amorphous HfTaSiO$_{x}$ (Hf:Ta:Si = 67:21:12) | r2SCAN (remark: a learned potential made the glass) | low-frequency dielectric constant: 15.7
amorphous In76Si13Sn6W5 oxide | r2SCAN (remark: a learned potential made the glass) | low-frequency dielectric constant: 13.7
amorphous Zr-Y-O-N (cation ratio Zr:Y = 73:27, N/(N+O) = 0.08) | r2SCAN (remark: a learned potential made the glass) | low-frequency dielectric constant: 22.8
amorphous Si-Zr-O-N (cation ratio Si:Zr = 92:8, N/(N+O) = 0.1) | r2SCAN (remark: a learned potential made the glass) | low-frequency dielectric constant: 4.88